Calculated properties

SOGGA gives TiTaC2 [P-6m2] an electronic DOS in a window of about ±0.4 eV centered on the Fermi energy of 0.311 states/eV per atom.
r2SCAN meta-GGA gives BaCl4 [P-1] a crystal density of 3.164 g cm⁻³, an average nearest-neighbor distance of 2.595 angstrom, a lattice parameter along the a axis of 4.999 angstrom, a lattice parameter b of 7.693 angstrom, a lattice constant c of 8.120 angstrom and an average nearest-neighbor distance at the 7-coordinate Ba site of 3.176 angstrom.
HSE06 hybrid DFT predicts that CdZnSi2SbP3 [P1] has a formation energy referenced to the I-4 phases of CdZnSi2P4 and CdZnSi2Sb4 of 40.99 meV atom⁻¹.
r2SCAN meta-GGA gives Ag3Mo [Pmmm] (remark: doubtful) an average Fermi velocity of 3.700 10⁵ m/s.
r²SCAN-L gives GaMn3 [Fm-3m] a ΔE_f of -0.13 eV atom⁻¹.
DFT (PBEsol) predicts that AlHfC2 [P4/mmm] has a θ_D^el of 542.2 K.
BLYP gives BaSrCa2Sb2O [I4mm] a lowest zone-center optical phonon frequency (negative if imaginary) of 61.29 cm-1.
PET-OMat-S (machine-learned potential) gives Co5Ti [Cmmm] a lowest zone-center optical phonon frequency (negative if imaginary) of 146.9 cm-1.
WC predicts that Al4Co5Si [P4/mmm] has a net magnetization of 0.11 Bohr magnetons per atom.
HSE12s predicts that In2Pt3Ti [P4/mmm] has a theoretical band gap of 0.00 eV.
BKS (force field) gives coesite (SiO2) (under biaxial strain of +2.4% in the (100) plane) an energy difference ΔE with respect to the unstrained lattice of 9.207 meV atom⁻¹ and a direction-averaged in-plane stress σ_ip (positive for tension) of 5.248 GPa.
DFT-LDA predicts that Ge3PbC4 [P-6m2] has a theoretical band gap of 0.00 eV.
MEAM (force field) predicts that FeMn3Co4 [Im-3m] has a transverse sound velocity v_t of the polycrystalline aggregate of 2.377 km s⁻¹ and a θ_D^el of 354.7 K.
PET-OMat-S (machine-learned potential) predicts that In3AlNP3 [Cm] has a mean atomic volume of 21.7 A^3/atom.
DFT (PBEsol) predicts that Zn2InZr [I-4m2] has a direction-averaged resistivity scaling figure of merit (ρ_0λ) of 9.126 10⁻¹⁶ Ω m², a ρ_0λ within the basal plane of 9.934 10⁻¹⁶ Ω m², a (ρλ)_c of 7.849 10⁻¹⁶ Ω m², a VRH Poisson's ratio of 0.370, an isotropic aggregate V_P of 4.123 km s⁻¹ and a transverse sound velocity v_t of the polycrystalline aggregate of 1.874 km s⁻¹.
DFT (PBEsol) gives Ca2PdAuP2 [P-6m2] an elastic constant C33 of 96.54 GPa, an elastic constant C44 of 32.08 GPa, a polarization-averaged intraband plasma energy of 4.057 eV, a ħω_p,ab of 4.966 eV, a direction-averaged resistivity scaling figure of merit (ρ_0λ) of 25.49 10⁻¹⁶ Ω m² and a ρ_0λ within the basal plane of 17.05 10⁻¹⁶ Ω m².
r2SCAN meta-GGA predicts that Cs4Ag2PAs [Amm2] (remark: doubtful) has a one-third of the trace of the high-frequency dielectric tensor of 6.106 and a n_∞ (orientational average) of 2.471.
r2SCAN meta-GGA gives Mg3BaSe4 [P63/mmc] a lattice parameter along the a axis of 4.038 angstrom, a lattice constant c of 26.99 angstrom, a crystal density of 4.584 g cm⁻³ and an average nearest-neighbor distance of 2.828 angstrom.
r2SCAN meta-GGA gives trigonal BaSi2 (P = 1 GPa) a θ_D^el of 356.5 K. In experiments on BaSi2 (Pnma) at ambient pressure, the Debye temperature is 260 K.
DFT (PBEsol) predicts that Hf4CO [P2/m] has a ΔE_f of -1.25 eV atom⁻¹.
r²SCAN+D3(BJ) predicts that AuCs2Br [R-3m] (remark: doubtful: it includes the strain energy of another functional's geometry) has a ΔE_f of -1.21 eV atom⁻¹.
r²SCAN+rVV10 predicts that CoNiMn2 [P4/mmm] has a theoretical band gap of 0.00 eV.
optPBE-vdW predicts that ordered PbSe0.5Te0.5 [Pmm2] has a ΔE_f of -0.49 eV atom⁻¹.
PET-MAD-S 1.6+D3(BJ) (machine-learned potential) gives Sc2AsPSe8 [P1] a ΔE_f of -0.73 eV atom⁻¹.